reaction Si2Cl6* → SiCl2SiCl3* + Cl* on Si-terminated PtSi(011) (axes b < a < c) precovered with 5.7 Cl per nm², simulation cell of 1.58 nm² in the surface plane / RPBE//rev-vdW-DF2 (remark: the surface itself rearranges; DFT didn't follow the whole path) / saddle-point energy with respect to the gaseous reactant 3.66 eV
reaction Al(CH3)2Cl* → Al(CH3)2* + Cl* on Al-terminated RuAl(100) precovered with 2.5 (EtCp) per nm², simulation cell of 1.61 nm² in the surface plane / optB88-vdW//rev-vdW-DF2 (remark: the same calculation in rev-vdW-DF2 missed its lab check on clean surfaces' barriers; the saddle has no imaginary mode on a rigid slab; the layer rearranges into a higher form than its reference, and a lower one may exist; the search may have missed a lower arrangement of the layer; any barrier to entering the layer is left out) / saddle-point energy with respect to the gaseous reactant -0.62 eV
CH3CH(CH3)OH* → CH3C(CH3)OH* + H* on Mo(110) precovered with 10.7 F/nm², simulation cell of 1.12 nm² in the surface plane / RPBE//rev-vdW-DF2 (remark: the layer has a lower arrangement that the search missed; the barrier may be too high, as the path starts above the reactants' lowest state; the barrier may be too low, as DFT didn't follow the whole path; any barrier to entering the layer is left out) / saddle-point energy with respect to the gaseous reactant 1.14 eV
decomposition of adsorbed MoI4 to adsorbed MoI3 and adsorbed I on silicon-terminated tetragonal MoSi2(112) with 16.9 extra silicon atoms preadsorbed per square nanometer, simulation cell of 1.24 nm² in the surface plane / rev-vdW-DF2 (remark: this method missed its lab check on clean surfaces' barriers; the layer has a lower arrangement that the search missed; the surface itself rearranges; counts from the reactant's rearranged layer) / saddle-point energy with respect to the gaseous reactant -3.26 eV